Calculated properties

When the recoil ejection of H2O from the surface of SiO$_{2}$(0001) (α-quartz) with 9.7 geminal silanols/nm², post-modified with 4.2 HCl/nm² (one run with H$_{2}$O recoiling as a unit at an initial 7.016 eV along the outward normal, bound to the surface by 1 O–Si bond, its O starting 3.30 Å below the uppermost atom, 1.44 nm² supercell at 0 K) is calculated with r²SCAN molecular dynamics (remark: may be off, as the trajectory didn't conserve energy well), the normal component of the H$_{2}$O kinetic energy after 197.91 fs is 0.41 eV, the normal component of the H$_{2}$O kinetic energy after 220.92 fs is 0.51 eV and the normal component of the H$_{2}$O kinetic energy after 241.45 fs is 0.57 eV. When gaseous Cu(nacnac)(PF3) (name: (N,N'-dimethyl-2,4-pentanediiminato)(trifluorophosphine)copper) is calculated with binary-encounter-Bethe (BEB) theory on Hartree-Fock orbitals with an ωB97M-V threshold (remark: not checked against measurements), the total electron impact ionisation cross-section at 50 eV is 24.3 Å², the total electron impact ionisation cross-section at 70 eV is 27.0 Å², the total electron impact ionisation cross-section at 100 eV is 27.5 Å², the total electron impact ionisation cross-section at 200 eV is 23.6 Å², the total electron impact ionisation cross-section at 500 eV is 14.9 Å² and the total electron impact ionisation cross-section at 1000 eV is 9.34 Å². When hexagonal SiC (4H, P6₃mc) containing 7.6×10²⁰ V atoms/cm³ in place of 1.56% of the Si atoms (neutral impurity under periodic boundary conditions, cubic-like (k) site surrounded by 4 C, site-symmetry group m (C$_{s}$), cell held at the undoped r2SCAN lattice, without spin-orbit coupling) is calculated with HSE06 on r²SCAN geometries (remark: not checked against measurements; another form is close in energy, and other methods may prefer it), the calculated band-centre energy of the second-lowest majority-spin gap-state band, referenced to the VBM is 2.81 eV, the calculated bottom of the second majority-spin impurity band from the bottom of the gap, above the valence-band edge is 2.76 eV, the calculated upper edge of the second-lowest majority-spin in-gap impurity band relative to the VBM is 2.84 eV, the filling of the second-lowest majority-spin dopant-induced band in the gap is 0.0 %, the V character of the second-lowest majority-spin impurity band in the band gap is 83 % and the fraction of the second-lowest majority-spin in-gap impurity band localized on the neighbors of V is 2 %. When the Te$_{\mathrm{Si}}$–O$_{\mathrm{i}}$ pair in Si (net magnetization 1 μB (q = +1), 0 μB (q = 0)) is calculated with HISS (remark: depends on the cell's size; such values missed their lab check), the photoluminescence linewidth at 0 K for recombination of a conduction-band electron with the defect in charge state +1 is 0.04 eV and the emission bandwidth at 0 K for hole capture by a center of charge 0 is 0.04 eV. We ran optB86b-vdW on r²SCAN geometries on the point defect Ti$_{\mathrm{Sc}}$ in ScAl (Pm$\bar{3}$m, no. 221) (rich limits from the elemental reference phases or the onset of spontaneous vacancy formation, neglecting secondary compound phases) (remark: not checked against measurements) and found that its defect formation energy of dissolved Ti, Sc-rich chemical potentials, bulk Ti reference is 0.61 eV and its defect formation energy of dissolved Ti, Al-rich chemical potentials, bulk Ti reference is -0.34 eV. We ran rev-vdW-DF2 with HSE06 band edges on the point defect Co$_{\mathrm{i}}$ in cubic Y$_{2}$O$_{3}$ (Ia$\bar{3}$, no. 206) (μ$_{i}$ = μ$_{i}$(pure element) for every species) (remark: a lower state may be missing; not checked against measurements) and found that its ΔH$_{f}$ (E$_{F}$ = E$_{VBM}$ + E$_{g}$/2) is 2.70 eV and its stable charge state q at midgap E$_{F}$ is 1 e. When the reaction SiH4* → SiH3* + H* on Si-terminated tetragonal MoSi2(112) precovered with 9.7 F per nm² (1.24 nm² cell) is calculated with harmonic transition-state theory on optB88-vdW//rev-vdW-DF2 (remark: the same calculation in rev-vdW-DF2 missed its lab check on clean surfaces' barriers; the barrier may be too high, as the path starts above the reactants' lowest state; the surface itself rearranges; the layer rearranges into a higher form than its reference, and a lower one may exist; may include a further rebuilding of the surface), the log10(s$_{r}$) at 300 °C, with s$_{r}$ the reactive sticking coefficient without blocking by the layer is -8.2. When the point defect C$_{\mathrm{O}}$ in hexagonal La$_{2}$O$_{3}$ (spin state with total moment 1 μB for defect charge +5 and 0 μB for defect charge +4, metastable form of the defect at charge +5) is calculated with DFT-HSE06 (remark: it has rearranged away from the named sites; one charge is never the lowest (negative U); an unsure charge correction), the ΔQ in the one-dimensional configuration coordinate diagram (+5/+4) is 3.52 amu^½ Å and the maximum atomic displacement between charge states +5 and +4 is 0.21 Å. When free-standing GeO$_{2}$ in the rutile structure (P42/mnm, (101) slab, thickness = 6 cation layers) (2×1 cell, 3 O replaced by 2 N, done 1 times on each face per 46 Å²) is calculated with r²SCAN+rVV10 (remark: not checked against measurements), the separation of cation layers 1 and 2 (layer 1 outermost, mean of the two faces) is 2.358 Å, the separation of cation layers 2 and 3 (layer 1 outermost, mean of the two faces) is 2.401 Å and the separation of cation layers 3 and 4 (layer 1 outermost, mean of the two faces) is 2.417 Å. When an S vacancy near the interface of amorphous HfO$_{2}$ on monolayer MoS$_{2}$ (1.5 Å deep in single-layer MoS$_{2}$ (interface 1), Mo-coordinated site, CN = 3) is calculated with r²SCAN+rVV10 (remark: one site in one model; shallow levels aren't counted; a nearby site is lower; a lower state of another sort isn't counted; a broken-symmetry spin state), the energetically favored charge state with E$_{F}$ at the top of the valence band of monolayer MoS$_{2}$ is 0.00 e and the charge state with the lowest formation energy for E$_{F}$ at the CBM of ML MoS$_{2}$ is -1 e. We ran DD-r²SCAN on the point defect Sn$_{\mathrm{P}}$ in GaP (lowest-energy configuration for each charge state) (remark: not checked against measurements) and found that its one third of the trace of the isotropic elastic dipole tensor, Tr(P)/3, in the -1 charge state with the Fermi energy at the valence-band edge (positive if the defect expands the lattice) is 8.7 eV. We ran DFT-PBEsol on a periodic (110) heterostructure of alternating BaTiO$_{3}$ and BaZrO$_{3}$ perovskite layers (2 and 2 cation planes in turn, stress-free, space group Pma2) (remark: not checked against measurements) and found that its calculated energy gap is 2.32 eV. We ran DFT-PBEsol on a 6-atom Nb cluster on Ti(0001) (unreacted with the surface) (remark: the same calculation in r2SCAN+rVV10 missed its lab check; the program warned about an electronic state; the slab's magnetism may be an artefact) and found that its energy difference between heaped or upright and flat-lying structures (former minus latter) is -0.13 eV. When OH⁻ attack on a SiH$_{2}$(GeH$_{3}$)-GeH$_{3}$ cluster representing SiGe with Si–Ge bond rupture in aqueous medium (2 additional explicit water molecules, 1 M etchant, associative mechanism) is calculated with ωB97M-V/SMD//B3LYP-D4 (remark: this method missed its lab check), the free energy of the pre-reaction complex with respect to the isolated reactants at 25 °C is 28.0 kJ/mol, the relative Gibbs energy of TS1 (Si-O formation, 25 °C, separated reactants taken as zero) is 41.3 kJ/mol, the free-energy difference at 25 °C (first intermediate, an adduct, minus separated reactants) is 9.8 kJ/mol, the ΔG‡(TS2) with respect to the separated reactants for Si–Ge bond scission at 25 °C is 31.8 kJ/mol, the Gibbs free energy of the second intermediate (bond cleaved, new group on the central atom) relative to the separated reactants at 25 °C is -2.5 kJ/mol and the Gibbs energy ΔG of transition state 3 (hydrogen transfer step) with respect to infinitely separated reactants at 25 °C is 9.5 kJ/mol. When a Ga atom (bonded to 4 O; 2.96 Å from the defect) at interstitial H (charge +1; as a hydroxyl; nearest metals Zn at 2.3 Å, Ga at 2.4 Å, In at 2.6 Å, Ga at 3.0 Å and In at 3.0 Å) in amorphous multicomponent oxide with In, Ga and Zn cations in a mole ratio of 3:2:1 is calculated with DFT-r2SCAN (remark: not checked against measurements; a learned potential made the glass; without the cell's charged background, about 0.2 eV higher per unit of positive charge; with the core hole its sign may differ), the initial-state Ga 1s core-level binding energy shift relative to the Ga average in the defect-free film is -0.17 eV and the initial-state chemical shift of the Ga 1s XPS binding energy from the same atom's defect-free value is -0.07 eV. When the elementary step Rh(hfac)(CO)$_{2}$* → Rh(hfac)(CO)* + CO* on Al-precovered Rh(211) (5.6 Al/nm²) (1.78 nm² cell, hfac: hexafluoroacetylacetonate) is calculated with harmonic transition-state theory on RPBE//rev-vdW-DF2 (remark: it may split as it lands; may be too fast, as any rise to the separated fragments isn't counted), the log10 of the forward rate constant in s⁻¹ at 200 °C is 10.1, the log10 of the forward rate constant in s⁻¹ at 300 °C is 10.5 and the log10 of the forward rate constant in s⁻¹ at 400 °C is 10.9. When an ordered monolayer of the carboxylic acid C11H5F17O2 (R-COOH → RCOO* + H*, R = 1H,1H,2H,2H-perfluorodecyl, H* on a surface anion) on clean monoclinic ZrO$_{2}$(001) (grafting density 3.73 molecules/nm², 1 per simulation cell) is calculated with optB88-vdW on rev-vdW-DF2 geometries (remark: this kind of calculation missed its lab check; such changes were mostly too negative; the surface may rebuild to a lower form; includes a rearrangement of the surface), the work function change upon coating (vacuum level shift, no band bending) is 0.29 eV. We ran BEEF-vdW on rev-vdW-DF2 geometries on an ordered monolayer of the aminosilane C14H16F17NSi (O-H* + R-SiMe2(NMe2) → O-SiMe2R* + HNMe2, R = 1H,1H,2H,2H-perfluorodecyl) on hydroxylated α-Al$_{2}$O$_{3}$(1$\bar{1}$02) with 4.1 terminal and 4.1 bridging OH per nm² (grafting density 2.05 molecules/nm², 1 per simulation cell) (remark: not checked against measurements) and found that its grafting energy per molecule from the vapour onto the ungrafted surface (favourable when negative) is -1.75 eV. We ran optB88-vdW//rev-vdW-DF2 on Ir(hfac)(CO)2 adsorbed on Ir(111) precovered with 15.5 Zn per nm² (1.61 nm² cell, hfac: hexafluoroacetylacetonate) (remark: the same calculation in rev-vdW-DF2 missed its lab check on clean surfaces; it binds differently on the clean surface) and found that its weakening of adsorption relative to the clean surface (positive if weaker) is 1.52 eV. When an O atom (bonded to C, and to Hf of the surface; O-C 1.27 Å, O-surface Hf 2.20 Å) of intact adsorbed dicobalt hexacarbonyl tert-butylacetylene on clean m-HfO$_{2}$($\bar{1}$11) (surface concentration Γ = 0.76 nm⁻²) is calculated with PBEsol ΔSCF on r²SCAN+rVV10 geometries (remark: its lab check passed, but had no case like this; at best metastable, as a reacted form is lower), the O 1s core ionization energy (relative to the vacuum level of the surface with no adsorbate, calibrated using one experimental peak) is 536.55 eV and the O 1s BE shift from the substrate signal is 0.90 eV. We ran G0W0@ωB97X-D3(BJ)//ωB97X-D3(BJ) on gaseous SiH3(hmds) (name: (bis(trimethylsilyl)amino)silane) and found that its E$_{B}$ of occupied level 13 (numbered from the HOMO, degenerate levels grouped) is 16.6 eV and its E$_{B}$ of occupied level 14 (numbered from the HOMO, degenerate levels grouped) is 17.8 eV. When a single Ar atom inserted into amorphous Ti$_{35}$Si$_{22}$N$_{43}$ (in one cell, at the highest saddle of the easiest endless path, with nearby atoms Ti 2.49, N 2.51, Ti 2.52, N 2.56, Si 2.56, Si 2.63, N 2.68, N 2.68, N 2.78, Ti 3.00 Å away, without zero-point energy) is calculated with DFT-r2SCAN (remark: not checked against measurements; a most stable site has a host atom moved to another place, and a lower one may have been missed; for H in metallic glasses such barriers are mostly above the measured ones; a learned potential made the glass), the diffusion activation energy E$_{D}$ is 4.60 eV. We ran HSE06 on r²SCAN+rVV10 geometries on tetragonal (P42/nmc) HfO2 with La on 6.25% of the cation sites and compensating vacancies on 1.56% of the O sites (clamped to the polar phase's (001) plane at -2% biaxial strain, in its own lowest orientation, one quasi-random Hf30La2O63 cell) (remark: not checked against measurements; the tetragonal cell is distorted, and is tetragonal only on average) and found that its highest occupied electronic level measured from that of the polar Pca2_1 film, with energies lined up at the anions is 0.00 eV and its ΔE$_{C}$ relative to the polar Pca21 film (aligned at the anions) is 0.76 eV. When adsorbed SiH$_{4}$ on the silicon-terminated (10$\bar{1}$2) surface of NbSi$_{2}$ already bearing 7.8 CH$_{3}$ per square nanometer (cell cross-section 1.53 nm^2) is calculated with rev-vdW-DF2 (remark: this method missed its lab check on clean surfaces; the surface itself rearranges; the layer rearranges into a higher form than its reference, and a lower one may exist; an adsorbed state may be short-lived; may include a further rebuilding of the surface), the weakening of adsorption relative to the clean surface (positive if weaker) is 0.58 eV. When a Ga atom (neighbours O at 1.83, 1.84, 1.85 and 1.90 Å; nearest metal Zn at 2.73 Å; 3.41 Å from the defect) at interstitial H (charge +1; as a hydroxyl; nearest metals Zn at 2.5 Å, Zn at 2.5 Å, Zn at 2.6 Å, Zn at 2.8 Å and Zn at 2.9 Å) in amorphous gallium zinc oxide with an atomic Ga:Zn ratio of 1:5 is calculated with LAK ΔSCF on r²SCAN geometries (remark: not checked against measurements; a learned potential made the glass; includes a lasting rearrangement of the glass; without the cell's charged background, about 0.2 eV higher per unit of positive charge), the Ga 2p XPS binding energy shift vs. the mean over Ga atoms in the defect-free film is 0.57 eV. We ran DFT-r2SCAN on amorphous SiO$_{2}$ with one added Au atom (charge state -1, averaged over the lowest-energy site in each cell) (remark: this method missed its lab check; a learned potential made the glass) and found that its shortest interatomic distance from Au is 2.35 Å. We ran DD-r²SCAN on vanadium (V, which isn't a vacancy) on B's site in cubic BAs (F-43m) (in its lowest form at each charge) (remark: not checked against measurements) and found that its (0/-1) thermodynamic transition level above the valence band edge is 1.60 eV, its ∂(ε(0/-1) − E$_{VBM}$)/∂P is -35 meV/GPa and its linear pressure coefficient of E$_{CBM}$ − ε(0/-1) is 29 meV/GPa. When an ordered monolayer of the phosphonic acid C8H19O3P (R-PO(OH)2 → RPO3* + H2, R = octyl) on adsorbate-free Al(111) surface (grafting density 4.15 molecules/nm², 2 per simulation cell) is calculated with rev-vdW-DF2 (remark: not checked against measurements), the bare-surface work function Φ$_{0}$ is 4.23 eV. We ran LAK on r²SCAN geometries on an O atom (bonded to 4 In; 3.16 Å from the defect) at an O vacancy (charge 0; the missing O was bonded to 3 In and 1 Ga; nearest metals Ga at 1.6 Å, In at 2.0 Å, In at 2.3 Å, In at 2.7 Å and Ga at 3.4 Å) in amorphous indium gallium oxide with an atomic In:Ga ratio of 3:1 (remark: such values missed their lab check; a learned potential made the glass; it may ionize in a larger cell) and found that its C_Q (e²qQ/h) of ¹⁷O is -2.48 MHz. When In on W's site at the ⟨100⟩ edge dislocation in W (Im$\bar{3}$m, no. 229) (b = ⟨100⟩, ξ ∥ ⟨011⟩, (011) glide plane, defect repeated periodically every 8.9 Å along the line) is calculated with r²SCAN on PBEsol geometries (remark: this method missed its lab check), the defect–dislocation binding energy, positive for attraction is 1.70 eV. When HF-facilitated water attack on cluster-modeled SiO$_{2}$ (SiF$_{3}$-OSi(OH)$_{3}$) with Si-O bond rupture in an aqueous medium (3 additional explicit water molecules, 1 M etchant, associative mechanism) is calculated with ωB97M-V/SMD//B3LYP-D4 (remark: this method missed its lab check), the ΔE$_{elec}$ of the reactant complex vs. separated reactants is -52.2 kJ/mol. We ran DFT-r2SCAN on a Ga atom (bonded to 4 O; 3.85 Å from the defect) at interstitial H (charge -1; as H on metal; nearest metals Ga at 1.6 Å, Ga at 1.6 Å, Ga at 2.9 Å, Ga at 3.0 Å and Ga at 3.3 Å) in amorphous gallium zinc oxide with an atomic Ga:Zn ratio of 5:1 (remark: not checked against measurements; a learned potential made the glass; usually not the lowest form at this charge; without the cell's charged background, about 0.2 eV higher per unit of positive charge; with the core hole its sign may differ) and found that its initial-state Ga 1s core-level binding energy shift relative to the Ga average in the defect-free film is 0.09 eV and its initial-state chemical shift of the Ga 1s XPS binding energy from the same atom's defect-free value is -0.10 eV.